First-principles data

rev-vdW-DF2//r2SCAN+rVV10 run on OH-terminated amorphous HfO2 (6.7 OH nm⁻²), reaction MoO2Cl2 → MoO2Cl* + Cl* at a full inhibitor layer of 3-hexyne (bound by hexyne + H* → C6H11*; 2.5 per nm²), slab cell with a surface area of 1.19 nm² (remark: not checked against measurements; from a constrained structure, not a true saddle; one patch of a glass that a learned potential made; the true top may be higher) finished: transition-state energy relative to the separated reactants = -0.20 eV, ΔETS, inhibited minus uninhibited surface, each at its best site = 1.15 eV
DFT (PBEsol) run on cobalt cluster containing 3 atoms, supported on rhodium(111), lowest-lying isomer found, unreacted with the support (remark: the same calculation in r2SCAN+rVV10 missed its lab check) finished: Eb = [n E_adatom/slab − E_cluster/slab − (n − 1) E_slab]/n = 0.48 eV, binding energy of one atom to the rest of the adsorbed cluster, relative to an isolated adatom (positive if bound) = 1.01 eV, formation energy per metal atom (reference: bulk metal) = 0.94 eV, Eb = (E_slab + n E_atom − E_cluster/slab)/n = 4.88 eV
rev-vdW-DF2//r2SCAN+rVV10 run on Pt(PF3)4 adsorbed on hydroxylated α-Al2O3(0001), with 15.3 bridging OH per nm², coverage 0.73 per nm², intact (remark: not checked against measurements) finished: adsorbate binding energy Eb (more negative = stronger binding) = -0.58 eV
r2SCAN ΔSCF on r2SCAN+rVV10 geometries run on (0001) face of AlN with three quarters of its outermost aluminum atoms bound to NH2 and the remainder to NH3, Si atom (in Cl5Si2; bonded to 3 Cl and Si) of reacted Si2Cl6 (split into Cl5H2NSi2 (with NH2 from the slab, with no bond to the surface) and Cl (on Al)), surface concentration Γ = 1.00 nm⁻² (remark: not checked against measurements; the slab has an unscreened polarization field; other products may be lower) finished: ΔBE(Si 2p3/2) vs. Si bonded to 3 Cl and Si in Si2Cl6(g) = -1.85 eV, initial-state Si 2p3/2 binding energy shift with respect to Si bound to 3 Cl and another Si in gaseous Si2Cl6 = -1.02 eV, ΔBE_final-state(Si 2p3/2) vs. Si bonded to 3 Cl and Si in Si2Cl6(g) = -0.83 eV
hybrid DFT (HSE06) run on V_O in low-density a-InGaZnO4 (5.24 g/cm³), 168-atom cell, configuration 5, Fermi energy at the conduction band edge, ½O2 reference (remark: a learned potential made the glass; not checked against measurements; corrected for the glass's own relaxation) finished: lowest defect formation energy over all sites, charge state +2 = 2.08 eV
DFT (r2SCAN) run on amorphous In-Ga-Zn oxide (In:Ga:Zn = 4:2:3), In atom (neighbours O at 2.01, 2.03, 2.11 and 2.11 Å; nearest metal Zn at 3.20 Å; 2.57 Å from the defect) at an O vacancy (charge +2; the missing O was bonded to 2 In and 1 Zn; nearest metals Zn at 2.0 Å, In at 2.4 Å, In at 2.6 Å, In at 3.1 Å and Zn at 3.1 Å) (remark: not checked against measurements; a learned potential made the glass; without the cell's charged background, about 0.2 eV higher per unit of positive charge; with the core hole its sign may differ) finished: initial-state chemical shift of the In 1s binding energy from its mean in the defect-free film = 0.67 eV, initial-state In 1s core-level binding energy shift relative to the same atom in the defect-free structure = 0.59 eV
r2SCAN+rVV10//rev-vdW-DF2 run on surface reaction CH3CH2CH2(a) → CH3CHCH2(a) + H(a) on the Si termination of hexagonal MoSi2(10-11) (remark: not checked against measurements) finished: reaction energy with each species adsorbed separately = -0.28 eV
HSE06 + Boltzmann transport with a constant mean free path run on D024 TiPd3 (P63/mmc), r2SCAN structure (remark: not checked against measurements) finished: Δρ⊥/ρ0 (orbital, averaged over three axes, Bλ = 100 T·nm) = 0.58 %, Δρ⊥/ρ0 (orbital, averaged over three axes, Bλ = 1000 T·nm) = 31 %, orbital Δρ∥/ρ0 averaged over three axes at Bℓ = 100 T·nm = 0.12 %, orbital Δρ∥/ρ0 averaged over three axes at Bℓ = 1000 T·nm = 4.8 %
r2SCAN+rVV10 run on wurtzite GaN with Zn on 8.33% of the cation sites and Ta on 4.17% of the cation sites, stress-free, one quasi-random Ga42Zn4Ta2N48 cell finished: effective number of nearest neighbors of Ga = 4.0, average first-shell bond length of Ga = 1.945 Å, effective number of nearest neighbors of Zn = 4.0, average first-shell bond length of Zn = 2.019 Å, effective number of nearest neighbors of Ta = 4.0, average first-shell bond length of Ta = 1.943 Å
scalar-relativistic LDA run on two-atom system of uncharged Si and Ga in free space, lowest electronic state found, relative to the separated-atom limit (remark: not checked against measurements) finished: V(r = 1.1 Å) = 40.76 eV, V(r = 1.2 Å) = 26.62 eV, V(r = 1.3 Å) = 17.11 eV, V(r = 1.4 Å) = 10.54 eV, V(r = 1.5 Å) = 5.990 eV, V(r = 1.6 Å) = 2.861 eV
a mean-field microkinetic model on r2SCAN+rVV10//rev-vdW-DF2 (worse than guessing on published processes) run on thermal ALD of Al3Sc on Al/Sc-terminated Al3Sc(111) from Sc(N(CH3)2)3, then AlH3(N(CH3)3), doses: 10 Pa for 2 s then 100 Pa for 10 s, with 5 s purges (remark: this model missed its lab check; growth from the precursor alone may be false; the model has no sink for the precursor's carbon, so any that stays limits growth; saturation is unsure, as dense layers rebuild the surface; the cycles deposit an excess of the co-reactant's metal, with solid AlN favoured; the co-reactant alone keeps depositing its own metal) finished: net Al gain per ALD cycle at a substrate temperature of 100 °C = 64000 atoms/nm², net Sc gain per ALD cycle at a substrate temperature of 100 °C = 0.00 atoms/nm²
ωB97M-V//ωB97X-D3(BJ) run on formation of Pt(SiH3)2(CH3)2(CO) from Pt(CH3)2(CO) and Si2H6 by gas-phase oxidative addition (remark: this method missed its lab check on activation energies) finished: H(TS) − H(separated reactants) at 298 K on the singlet (S = 0) surface = -50.9 kJ mol⁻¹
RPBE run on (321) twin boundary in θ-CuAl2 (remark: not checked against measurements) finished: ideal work of separation = 1.79 J/m2
r2SCAN ΔSCF on HSE06 geometries run on amorphous SiO2 on amorphous InGaZnO4 (model 2), O atom (bonded to 2 Si at 1.63 to 1.64 Å with an angle of 116°; 2.7 Å into the amorphous SiO2 from the interface) in a stack (remark: atoms' shifts narrowly missed their lab check; one small model of the interface; includes this model's interface dipole) finished: ΔEB(O 1s) referenced to the average line position inside the a-InGaZnO4 layer = 1.57 eV
DFT (r2SCAN) run on 4H polytype of SiC (P6₃mc) with indium substituted for 2.08% of its carbon atoms (1.0×10²¹ dopants per cm³), uncharged dopants in a regular array, each on a hexagonal site next to 4 silicon atoms, r2SCAN lattice as before doping, 3m symmetry at the dopant, SOC ignored (remark: not checked against measurements; another form is close in energy, and other methods may prefer it) finished: total moment μ_tot per dopant = 1 Bohr magnetons, magnetic moment of the indium atom = 0.22 Bohr magnetons, magnetic moment on the atoms neighboring In = 0.18 Bohr magnetons
PBEsol ΔSCF on r2SCAN geometries run on α-quartz silicon dioxide, substitutional fluorine impurity at the oxygen site adjacent to a substitutional tin impurity at the silicon site, charge +1, atom: Sn with 4 O at 1.88 to 2.24 Å, part of the defect (remark: such values missed their lab check, which had only other elements) finished: Sn 3d XPS chemical shift vs. Sn on the Si site (q = 0) = 1.52 eV
hybrid DFT (HSE06) run on a Si vacancy near the interface of pseudomorphic Si0.5Ge0.5 on Si(001), 3.5 Å into the Si0.5Ge0.5 from interface 1, at a site bonded to 2 Ge + 2 Si (remark: one site in one model; this method missed its lab check) finished: isotropic HFCC (29Si) of the atom with the largest spin population, charge state -1 = -443.9 MHz
DFT (r2SCAN) run on zircon (ZrSiO4), oxygen–silicon divacancy, lowest-energy configuration for each charge state (remark: not checked against measurements) finished: ε(-2/-3) − Ev = 4.84 eV, rate of change with pressure of ET − EV for the (-2/-3) level = 17 meV/GPa, pressure dependence of the (-2/-3) level depth below EC, d(EC − ET)/dP = 11 meV/GPa
hybrid DFT (HSE06) run on interstitial Cl in amorphous In-Ga-Zn oxide (In:Ga:Zn = 1:4:1), at a site where it rests at charge -1 as a chloride ion, with Cl bonded to Zn at 2.33 Å, In at 2.71 Å, Fermi level at the conduction band minimum, against ½Cl2 (remark: a learned potential made the glass; not checked against measurements; one site in one model) finished: energy of formation for charge state -1 = -1.10 eV
DFT (LDA) run on α-PbO2-type TiO2 supercell (8 formula units) containing 4 Si on the Ti sublattice, disorder modeled by one quasirandom supercell at zero stress (remark: the same calculation in r2SCAN+rVV10 missed its lab check; these methods wrongly put other TiO2 phases below rutile; the α-PbO2-type cell's phonons weren't tested) finished: relative energy (rutile = 0) = -6.8 meV per formula unit
transition-state theory on optB88-vdW//r2SCAN+rVV10 run on Si(110), with one H on each top Si atom, reaction SnCl4 → SnCl3* + Cl* (opening one of the surface's Si-Si bonds), 1.25 nm² cell, gas at 10 Pa (remark: r2SCAN+rVV10 missed its lab check on sticking probabilities; a lower path may exist; with estimated vibrations) finished: log10 of the rate constant from the adsorbed state in s⁻¹ at 250 °C = -7.6
RPBE on rescaled r2SCAN geometries run on WC (P-6m2), free-standing 0.51 nm thick (10-10) film, 4 atomic layers, unlike faces with the top one C-terminated (remark: this method missed its lab check on elements' work functions) finished: WF (avg. of top and bottom faces) = 5.14 eV
optB88-vdW//rev-vdW-DF2 run on the reaction H2O* + Br* → HBr* + OH* on Mo(110) precovered with 6.2 Br per nm², 1.12 nm² cell (remark: not checked against measurements) finished: reaction energy with each species adsorbed separately = 1.03 eV
RPBE//rev-vdW-DF2 run on the reaction BH3* → BH2* + H* on Ir(111) precovered with 13.6 F per nm², 1.03 nm² cell (remark: not checked against measurements) finished: reaction energy with each species adsorbed separately = -0.26 eV
DFT (r2SCAN) run on ruthenium metal (P63/mmc), impurity-diffusion jump of one cobalt atom into a neighboring ruthenium vacancy, jump distance 2.64 Å, fractional displacement (0.33, 0.67, 0.5) (remark: not checked against measurements) finished: migration energy Em = 1.40 eV
DFT (r2SCAN) run on the Σ9 (221)[1-10] symmetric tilt grain boundary in bcc W finished: r_max of interstitial sites (site centre to nearest nucleus) = 2.18 Å
r2SCAN + SOC + Boltzmann transport with a constant mean free path run on CuAl2-type dimolybdenum boride, r2SCAN-optimized geometry (remark: the same calculation in r2SCAN missed its lab check; the lattice has imaginary phonons at 295 K in one or more functionals) finished: Hall carrier concentration nH at 295 K (from the magnitude of the mean RH) = 5.34 ×10²² cm⁻³, Hall mobility per nm of mean free path at 295 K = 1.45 cm² V⁻¹ s⁻¹
r2SCAN+rVV10 run on clean GaN(000-1)-(2×2) with Ga adatoms, reaction N2H4(g) → N2H3* + H* (dissociative adsorption; N2H3 goes to the Ga adatom and H to the N rest atom) at an adatom and the nearest rest atom (bare Ga and bare N), lateral cell area of 1.05 nm² (remark: this method missed its lab check on barriers) finished: forward reaction barrier from the adsorbed state = 0.41 eV, transition-state energy relative to the separated reactants = -1.47 eV, reverse reaction barrier = 1.40 eV
r2SCAN+rVV10 run on vacancy of O at the 180° domain wall on (11-20) in R3c LiNbO3, Y wall, defect charge +2 e, site (0.25, 0.625, 0.875) of the paraelectric rhombohedral parent cell, A_wall = 82 Å² per defect (remark: not checked against measurements; uncorrected for its images' field, which can attract the wall) finished: defect binding energy at the domain wall, where positive values favour binding = 0.072 eV, defect energy offset between the two domains, magnitude = 0.020 eV
DFT (PBEsol) run on perovskite CaTiO3 supercell of 8 formula units with 1 Ti replaced by Y and another 1 by Ta, lowest-energy config. found, stress = 0, SG P1, pseudocubic a ≤ b ≤ c (remark: not checked against measurements; the cell is polar, so this may be a frozen ferroelectric's response; includes local shifts around the defects) finished: polarization P from ionic displacements and formal charges = 6.3 μC/cm²
B2GP-PLYP-D3(BJ)//ωB97X-D3(BJ) run on gaseous PMe2, name: dimethylphosphorus (remark: not checked against measurements) finished: vertical ionization energy = 8.13 eV, AIE = 7.92 eV, vertical electron affinity = 0.42 eV, electron affinity E(optimized neutral) − E(optimized anion) = 0.51 eV, VDE (anion) = 0.53 eV
DFT (LDA) run on a (110) superlattice of rock-salt MgO and BeO, 2 and 2 cation planes in turn, stress-free, space group P1, pseudocubic axes a ≤ b (remark: the same calculation in r2SCAN+rVV10 missed its lab check; the rock-salt cell is probably only metastable) finished: ω_soft (E ∥ a) = 378 cm-1, soft TO mode frequency for E ∥ b = 363 cm-1, c-axis soft-mode frequency = 301 cm-1, a-axis soft-mode contribution normalized to the a-axis ionic dielectric constant = 0.18, soft-mode share of the b-axis lattice permittivity = 0.12, Δε_soft/ε_ion along c = 0.12